DFT results

a-InGaZnO4 (cooling rate 3 K/ps), O atom (neighbours Ga at 1.87 Å (which has 4 O), Ga at 1.91 Å (5 O), Zn at 2.15 Å (4 O), Zn at 2.24 Å (3 O); 3.17 Å from the defect) at an O vacancy (charge 0; the missing O was bonded to 1 Ga and 3 Zn; nearest metals Ga at 1.6 Å, Zn at 1.8 Å, Zn at 1.8 Å, Zn at 3.1 Å and Ga at 3.4 Å), 1 eV smearing, energy calibration from the experimental ZnO peak position / r2SCAN with half a core hole (remark: not checked against measurements; a learned potential made the glass) / peak absorption cross section at the oxygen K edge (1st peak out of 3) 1.39 Mb / O K-edge XAS intensity at the top of peak 2 of 3 (as a cross section) 1.47 Mb / O K-edge absorption cross section at the 3rd of 3 peaks 0.44 Mb